1. O vacancy near the o-Hf0.5Zr0.5O2(100)/a-SiO2 interface, z = 3.0 Å into a-SiO2 (z = 0 at interface 1), bonding neighbors: 2 Si: TASK (remark: one site in one model; the same calculation in HSE06 missed its lab check) transition level above valence band of orthorhombic Hf0.5Zr0.5O2 (+2/0) 1.89 eV